crystal, symmetry, system, measured, functional, remark, result
Ca₂Fe₇O₁₁, C2/m, -, -, r²SCAN, -, bulk modulus 179 GPa
Ag₇CuGa₈Se₈S₈, P1, -, -, r2SCANh, -, ΔH_f -0.6 eV per atom
NaLi₂Sb, Fm-3m, -, -, QSGW, -, computed energy band gap 2.0 eV
spinel CoGa₂O₄, -, -, -, r2SCAN+U+rVV10, -, ρ 6.03 g/cm³; energy relative to competing phases -48 meV per atom
UCr₂Al₂₀, Fd-3m, -, -, r²SCAN, -, volume per atom 16 Å³/atom
LaLuO2, R-3m, -, -, r²SCAN, -, bulk modulus 130 GPa
CaNi₃, P6₃/mmc, -, -, r²SCAN, the magnetic order is undecided, magnetization M 0.3 μ_B/atom
WGe₂(102), Pnma, -, -, r²SCAN, -, energy of hydrogen adsorption with the regularized-restored SCAN (r²SCAN) functional -0.43 eV; energy of nitrogen adsorption with the regularized-restored SCAN (r²SCAN) functional -1.15 eV; hydrogen adsorption energy minus nitrogen adsorption energy with the r2SCAN meta-GGA functional 0.716 eV
Sr3AlSbO7, I4mm, -, -, "HSE06 with spin-orbit coupling where it matters, at 300 K", -, n-type DOS effective mass m_d* at the HSE06 level 0.58 m₀
PdGa₈Ge₃Br₃₂, C2/m, -, -, HSE06+D3, the magnetic order is undecided, magnetization M 0.0 μ_B/atom
RuZn₆(110), Fm-3m, -, -, r²SCAN, -, electron work function 4.2 eV
SnTe₅, C2, -, -, r²SCAN, -, bulk modulus 31 GPa
PdGa₆(110), Cmcm, -, -, r²SCAN, -, surface energy per unit area 0.5 J/m²
Lu₁₇Al₆VO₃₆, P1, -, -, r²SCAN, -, ΔH_f -3.6 eV per atom
Hf₂CN, R-3m, interstitial copper atom, -, r²SCAN, -, binding energy for single-Cu insertion -6.37 eV; V(host + one Cu atom) − V(host) 15.7 Å^3; change in total magnetic moment of the cell on adding one Cu atom 0.00 Bohr magnetons
BaAuSn₃(112), I4mm, -, -, r²SCAN, -, surface energy per unit area 0.5 J/m²
chalcopyrite LiInSe₂, -, -, -, HSE06, -, ΔH_f -1.0 eV per atom
LiCaGaF₆, P-31c, -, -, HSE06, -, computed E_g^dir 9.29 eV; computed band gap with SOC 9.22 eV
Pt3B, P6322, -, -, r²SCAN, -, shear modulus G 33 GPa; E 95 GPa
Mo₅As₄(110), I4/m, -, -, the study of adsorption in HSE06+D4 (starting from r2SCAN's structures), -, E_ads(H) from HSE06+D4 -0.19 eV
Sr₁₄Nb₆O₂₉, P1, spin-restricted, -, HSE06, -, computed E_g^dir 5.23 eV; ρ 5.14 g/cm³
Cs₄IrO₄(20-1), C2/m, -, -, r2SCAN+rVV10, -, electron affinity at the semilocal level 0.36 eV; E_vac − E_VBM (semilocal DFT) 1.36 eV
orthorhombic PdS₂, -, -, "formation enthalpy -18.7 kcal/mol, or -0.27 eV/atom (298 K)", optB86b-vdW, -, ΔH_f -0.3 eV per atom
ZnInAsSe, R3m, -, -, r2SCAN+rVV10, -, bulk modulus 61 GPa
ScRu₂Sb, Fm-3m, -, -, r²SCAN, -, volume per atom 16 Å³/atom
YAlSe₃, Cmc2₁, -, -, G0W0 with spin-orbit coupling, -, computed energy band gap 3.2 eV
CsCl-type GdAl, Pm-3m, -, -, r²SCAN, -, largest local moment 7.28 Bohr magnetons; μ_0M_s 0.00 T; absolute spin polarisation at the Fermi level 0.00 %; energy of the lowest non-ferromagnetic order relative to the ferromagnetic state -57 meV per magnetic atom
ordered Mg₀.₂₅Cd₀.₂₅Zn₀.₅Se, I-42m, -, -, an optimally tuned hybrid with spin-orbit coupling, -, computed energy band gap 3.0 eV
Ti₅Al₂CN₂(01-18), R-3m, -, -, r²SCAN, -, surface energy per unit area 2.1 J/m²
ZnAlAsSe, Pmn21, -, -, r²SCAN, -, r2SCAN-calculated ε_inf 7.29
LiScTe₂, P-3m1, -, -, r²SCAN, -, ρ 4.90 g/cm³; energy relative to competing phases -45 meV per atom; crystal binding energy relative to isolated atoms 3.93 eV per atom
BaCaBi₃(101), Pnna, -, -, r²SCAN, "on (101), N next to Ba and Ca, H to Bi and Ca", "E_a(NH₃(g) dissociative adsorption, r2SCAN) 0.51 eV; r2SCAN NH₃* dissociation barrier 1.40 eV; DFT-r2SCAN transition-state energy for bond cleavage in NH₃ 0.507 eV"